First-principles data

Within DD-PBE0 on HSE06 geometries, As on Si's site next to Zn on Si's site in diamond cubic Si (Fd-3m) (charge 0, spin 1/2, about Cs symmetry, nucleus: Si with 1 Zn at 2.34 Å and 3 Si at 2.34 Å, 3.96 Å from the atom with the most spin) (remark: rough, as it's sensitive to the k-mesh; the isotropic part lacks core polarization) is found to have a ²⁹Si a_iso of 8.35 MHz and an A_dip(²⁹Si) (A∥ = A_iso + 2A_dip) of -1.21 MHz.